r2SCAN+SOC gives the (112̄0) surface of hexagonal N4 Ta1 W3 [P6̄m2] (5.7 Å slab) a workfunction of 4.64 eV. rev-vdW-DF2 gives ScSCl [Pmmn] a calculated minimum direct band gap of 1.919 eV. DFT (LDA) gives the neutral point defect Cu_In in orthorhombic Cu3 In1 O2 [Ibam] (periodic cell with 36 atoms) an electronic density of states near the Fermi level (within about 0.4 eV) of 0.138 states/eV per atom. hybrid DFT (HSE06) predicts that the (11-20) surface of In2PAs [P-6m2] (7.7 Å film) (remark: doubtful) has a workfunction of 5.69 eV. hybrid DFT (HSE06) predicts that the (110) surface of quaternary Heusler CrFeCoGe [F4̄3m] (4.0 Å slab) has a net magnetic moment μ of 2.24 Bohr magnetons per atom. r2SCAN+rVV10 predicts that the point defect Au_Pt in tetragonal Al2 Cu1 Pt2 [P4/mbm] (on 1 of 12 sublattice sites) has an electronic density of states near the Fermi level (within about 0.4 eV) of 0.238 states/eV per atom. DFT (r2SCAN) predicts that orthorhombic Al3 As2 Ga1 Sb2 [Cmm2] has a mean atomic volume of 26.0 Å³ per atom. DFT (PBEsol) gives CaRu2GeAs [I4mm] a mean atomic volume of 17.7 Å³ per atom. PET-MAD-S 1.6 (machine-learned potential) gives the (11-20) surface of ZnInPS [R3m] (4.0 Å film) a γ_surf of 0.48 J/m2. DFT (PBEsol) predicts that the (010) surface of orthorhombic Ag1 S3 Sc1 Sn1 [Cmcm] (6.8 Å slab) has a calculated minimum direct band gap of 1.750 eV. DFT (PBEsol) predicts that the (100) surface of tetragonal Ru3 W1 [I4/mmm] (9.5 Å slab) has a calculated energy band gap of 0.00 eV. DFT (r2SCAN) predicts that Te substituting for Se (3-fold site) in Sb5Se8 [F-43m] (1 in 32) (remark: doubtful: the cells may differ in a second way, such as a distortion that only some of them made, so their differences needn't come from the stated change) has an electronic density of states near the Fermi level (within about 0.4 eV) of 0.205 states/eV per atom.